Computed values

r2SCAN+rVV10 + harmonic transition-state theory predicts that an O vacancy near the interface of amorphous HfO2 on monolayer MoS2 (2.1 Å into the amorphous HfO2 from interface 1, total charge +2, reaction: H in the O vacancy + H on a nearby anion → the vacancy + H2) (remark: one path at one site in one model; only H's modes are counted; no tunnelling; not checked against measurements) has a forward-rate isotope ratio, H over D, at T = 125 °C of 3.1, a forward-rate isotope ratio, H over D, at T = 400 °C of 2.1, a kH/kD for the reverse reaction at 125 °C of 2.9 and a kH/kD for the reverse reaction at 400 °C of 2.2. r2SCAN + harmonic transition-state theory gives a single O vacancy near where Al2O3 meets the In-terminated (001) face of InP (0.1 Å into the amorphous Al2O3 from interface 1, the upper cation-terminated (001) face of InP against Al2O3, total charge +2, reaction: H in the O vacancy + H on a nearby anion → the vacancy + H2) (remark: one path at one site in one model; the reactants have a lower arrangement; only H's modes are counted; no tunnelling; not checked against measurements) a forward-rate isotope ratio, H over D, at T = 125 °C of 3.0 and a forward-rate isotope ratio, H over D, at T = 400 °C of 2.1.